First-principles data

Ti6Sn2C (Fm-3m) was studied in r2SCAN, where its cell volume per atom equals 16.3 A^3/atom.

Within r2SCAN, orthorhombic Ba$_{2}$O$_{5}$Sc$_{2}$ (Pbam) is found to have a bulk modulus B$_{0}$ of 108 GPa.

triclinic As$_{2}$Ge$_{2}$PtSi$_{3}$ (P$\bar{1}$) was studied in r²SCAN+rVV10, where its bulk modulus B$_{0}$ equals 108 GPa.

tetragonal O$_{2}$TeY$_{2}$ (I4/mmm) was studied in HSE06, where its calculated energy band gap equals 1.67 eV.

Within r²SCAN+U, rhombohedral Cu$_{31}$DyO$_{48}$ (R3) is found to have a ρ$_{calc}$ of 6.30 g/cm^3 and a decomposition energy ΔE$_{d}$ (compound minus competing phases) of 185 meV per atom.

monoclinic Co$_{8}$O$_{32}$OsS$_{7}$ (Pm) was studied in r²SCAN+U, where its E$_{f}$ equals -1.49 eV/atom.

triclinic As$_{8}$Bi$_{23}$MoTe$_{24}$ (P1) was studied in HSE06, where its calculated energy band gap equals 0.33 eV.

Within r2SCAN, hexagonal BFe$_{3}$Mn$_{3}$P$_{2}$ (P$\bar{6}$2m) is found to have a ρ$_{calc}$ of 6.87 g/cm^3, a decomposition energy ΔE$_{d}$ (compound minus competing phases) of 9 meV per atom, a cohesive energy of 4.52 eV/atom and a density of states at the Fermi level of 0.29 per eV per atom.